Within r²SCAN, Li5PS (P63/mmc) is found to have a modulus of rigidity of 37 GPa and a Young's modulus E of 85 GPa. Ti2Cu3 (I4/mmm) was studied in r²SCAN, where its modulus of rigidity equals 54 GPa and its Young's modulus E equals 145 GPa. Within r²SCAN+rVV10, BaGeSe3 (Cmce, No. 64) is found to have a modulus of rigidity of 19 GPa and a Young's modulus E of 47 GPa. Within r²SCAN+rVV10, Al2S3 (Imm2) is found to have a modulus of rigidity of 25 GPa and a Young's modulus E of 63 GPa. Within r²SCAN+rVV10, YInSe3 (R3m, No. 160) is found to have a modulus of rigidity of 19 GPa and a Young's modulus E of 47 GPa. RbSrCl3 (R-3, No. 148) was studied in r²SCAN+rVV10, where its modulus of rigidity equals 5 GPa and its Young's modulus E equals 14 GPa. FeSiB (Cmcm, No. 63) was studied in r²SCAN, where its modulus of rigidity equals 89 GPa and its Young's modulus E equals 226 GPa. LaCo2AsN (Cmcm) was studied in r²SCAN, where its modulus of rigidity equals 75 GPa and its Young's modulus E equals 192 GPa. Within r²SCAN, Fe3Al2Si4 (Cmcm, No. 63) is found to have a modulus of rigidity of 125 GPa and a Young's modulus E of 308 GPa. Ta2WRe (Fm-3m, No. 225) was studied in r²SCAN, where its modulus of rigidity equals 126 GPa and its Young's modulus E equals 328 GPa. Within r²SCAN, Cs3HSe2O8 (C2/m, No. 12) is found to have a modulus of rigidity of 10 GPa and a Young's modulus E of 27 GPa. Ba2PdO3 (Immm, No. 71) was studied in r²SCAN, where its modulus of rigidity equals 47 GPa and its Young's modulus E equals 122 GPa. YTaC2 (R-3m) was studied in r²SCAN, where its modulus of rigidity equals 165 GPa and its Young's modulus E equals 397 GPa. FeCoAs4 (P2/m, No. 10) was studied in r²SCAN, where its modulus of rigidity equals 109 GPa and its Young's modulus E equals 258 GPa. Li2SnS3 (C2/c) was studied in r²SCAN+rVV10, where its modulus of rigidity equals 36 GPa and its Young's modulus E equals 86 GPa. LiSi3P3 (Pbam, No. 55) was studied in r²SCAN, where its modulus of rigidity equals 24 GPa and its Young's modulus E equals 61 GPa.